Computed values

When Au2SbSe in Cm is calculated with HSEsol, the density of electronic states g(E) within roughly 0.4 eV on either side of the Fermi level is 0.310 states/eV per atom.
When SrMgPdSi2 in I-4m2 is calculated with SG4, the density of electronic states g(E) within roughly 0.2 eV on either side of the Fermi level is 0.316 states/eV per atom.
When GeSn10C in P3m1 is calculated with PBEsol (remark: without LO-TO splitting), the highest optical phonon frequency at Γ is 509 1/cm.
When ordered ZnS0.75Se0.25 in P-4m2 (under 16 GPa pressure) is calculated with HSE06, the computed band-gap energy is 3.59 eV.